When rhombohedral CdCs4P2 in #166 is calculated with r2SCAN+rVV10, the density of states effective mass for electrons is 0.31 m_0, the Nc at room temperature is 4.3e+18 cm⁻³, the energy separation to the next conduction band is 1.06 eV, the effective mass (holes) is 1.6 m_0, the mh* (DOS) is 3.0 m_0 and the effective valence band density of states (300 K) is 1.3e+20 cm⁻³.